formula & symmetry & case & functional & remark & formation energy from the elements [eV per atom] & experimental value \\
\hline
Pd$_{2}$GeSi & No. 31 & - & PBEsol & doubtful: it includes the strain energy of another functional's geometry & -0.55 & - \\
BaMg$_{2}$Bi$_{2}$ & No. 164 & - & PBE & - & -0.62 & - \\
Pb2FeSe2Te & P3m1 & - & WC & doubtful: it includes the strain energy of another functional's geometry & -0.20 & - \\
MoWGe$_{2}$Si$_{2}$ & No. 99 & superlattice with 1/1 periodicity & PET-OMAD-S (machine-learned potential) & - & -0.31 & - \\
AlGaAsSb & Pm & 1 + 1 superlattice & LDA & - & -0.22 & - \\
YScO$_{3}$ & No. 194 & - & MACE-MPA-0 (machine-learned potential) & - & -3.68 & - \\
Ca$_{4}$AsPO & No. 123 & superlattice with 2/2 periodicity & PBEsol & - & -1.74 & - \\
Pb3CdTe4 & C2/m & - & PBEsol & - & -0.34 & - \\
HfSn$_{3}$S$_{8}$ & No. 8 & - & PBE+D3(BJ) & - & -0.79 & - \\
indium gallium aluminum oxide InGaAl2O6 & Cm, #8 & 1 + 1 superlattice & PBEsol & - & -2.38 & - \\
K$_{2}$Cd$_{2}$PSb & No. 156 & - & PET-OMAD-S (machine-learned potential) & - & -0.25 & - \\
SrCaH$_{4}$ & No. 123 & superlattice with 1/1 periodicity & r2SCAN+D3(BJ) & - & -0.65 & - \\
Cd4TeSSe2 & P3m1, #156 & 2 + 2 superlattice & r²SCAN & - & -0.69 & - \\
MnFeNi$_{2}$Ge$_{2}$ & No. 187 & superlattice with 2/2 periodicity & revPBE & doubtful: it includes the strain energy of another functional's geometry & -0.16 & - \\
Ti$_{2}$MoWC$_{2}$ & No. 156 & superlattice with 2/2 periodicity & PBEsol & - & -0.51 & - \\
Cu3Sn & P63/mmc & - & PBE & - & 0.00 & Cu3Sn (orthorhombic Cu3Ti type, Pmmn): formation enthalpy = -32.8 kJ/mol \\
ScGaO$_{3}$ & No. 194 & - & PBE & - & -2.72 & - \\
PtNiSi$_{2}$ & No. 31 & - & PET-OMat-S (machine-learned potential) & - & -0.55 & - \\
BiSbSe3 & - & sheet & LDA & doubtful: it includes the strain energy of another functional's geometry & -0.25 & - \\
GaSbSe3 & Cc & - & PBEsol & doubtful: it includes the strain energy of another functional's geometry & -0.33 & - \\
MoWB$_{8}$ & No. 59 & superlattice with 2/2 periodicity & PET-MAD-S 1.6 (machine-learned potential) & - & -0.19 & - \\
Cs$_{2}$Ta$_{2}$Se$_{3}$S$_{3}$ & No. 156 & superlattice with 1/1 periodicity & r²SCAN & - & -1.26 & - \\
Hf2S2TeSe & P2/m & 2 + 2 superlattice & rev-vdW-DF2 & - & -1.39 & - \\
InGaTe$_{2}$ & - & nanosheet & MS2 & doubtful: it includes the strain energy of another functional's geometry & -0.30 & - \\
C15 CaAl$_{2}$ & - & - & PET-OMat-S (machine-learned potential) & - & -0.33 & formation enthalpy = -100 kJ/mol \\
Ga$_{2}$AlBP$_{4}$ & No. 6 & - & PBE & - & -0.32 & - \\
PbSnSTe & No. 160 & - & MACE-MPA-0 (machine-learned potential) & - & -0.41 & - \\
CoPd$_{2}$Ni$_{2}$ & No. 160 & - & PBE & doubtful: it includes the strain energy of another functional's geometry & 0.09 & - \\
GaAlO$_{3}$ & No. 8 & - & LAK & doubtful: it includes the strain energy of another functional's geometry & -2.75 & - \\
LaNiC$_{2}$ & No. 38 & - & PET-OMat-S (machine-learned potential) & - & -0.32 & - \\
Be$_{2}$YNbSi$_{2}$ & No. 164 & - & WC & doubtful: it includes the strain energy of another functional's geometry & -0.59 & - \\
HfMoCN & P3m1 & 1 + 1 superlattice & optB88-vdW & doubtful: it includes the strain energy of another functional's geometry & -0.72 & - \\